{"compound": "Ir at an Ta site in a-Ta36Si14N50", "system": "mean over sites", "method": "RPBE on r2SCAN geometries", "remark": "not checked against measurements; a learned potential made the glass; some hops end in hardly any well; only 1 site gave a value; sites were chosen for an easy hop of the host's atom", "barrier to hop into a neighbouring Ta vacancy [eV]": 1.54}
{"compound": "Rh at an Ta site in a-Ta50N32O18", "system": "mean over sites", "method": "r2SCAN meta-GGA", "remark": "not checked against measurements; a learned potential made the glass; some hops end in hardly any well; sites were chosen for an easy hop of the host's atom", "barrier to hop into a neighbouring Ta vacancy [eV]": 2.08}
{"compound": "Rh at an Ta site in a-TaB2", "system": "mean over sites", "method": "r2SCAN meta-GGA", "remark": "not checked against measurements; a learned potential made the glass; sites were chosen for an easy hop of the host's atom", "barrier to hop into a neighbouring Ta vacancy [eV]": 0.60}
{"compound": "Rh at an Ta site in a-TaC", "system": "mean over sites", "method": "r2SCAN meta-GGA", "remark": "not checked against measurements; a learned potential made the glass; some hops don't start from their lowest state; sites were chosen for an easy hop of the host's atom", "barrier to hop into a neighbouring Ta vacancy [eV]": 0.65}
{"compound": "Al on Ta's site in amorphous TaN", "system": "mean over sites", "method": "r2SCAN meta-GGA", "remark": "not checked against measurements; a learned potential made the glass; some hops don't start from their lowest state; some hops end in hardly any well; sites were chosen for an easy hop of the host's atom", "barrier to hop into a neighbouring Ta vacancy [eV]": 0.32}
{"compound": "Mo at an Ta site in a-Ta50Si20N30", "system": "mean over sites", "method": "RPBE on r2SCAN geometries", "remark": "not checked against measurements; a learned potential made the glass; the electronic state varies in some hops; sites were chosen for an easy hop of the host's atom", "barrier to hop into a neighbouring Ta vacancy [eV]": 1.65, "activation energy of the vacancy hop relative to Ta's own (barrier difference less binding) [eV]": -0.08}
{"compound": "P at an Ta site in a-TaN", "system": "mean over sites", "method": "PBEsol on r2SCAN geometries", "remark": "not checked against measurements; a learned potential made the glass; some hops don't start from their lowest state; sites were chosen for an easy hop of the host's atom", "barrier to hop into a neighbouring Ta vacancy [eV]": 0.49}
{"compound": "B at an Ta site in a-Ru50Ta50", "system": "mean over sites", "method": "PBEsol on r2SCAN geometries", "remark": "not checked against measurements; a learned potential made the glass; only 1 site gave a value; sites were chosen for an easy hop of the host's atom", "barrier to hop into a neighbouring Ta vacancy [eV]": 0.86}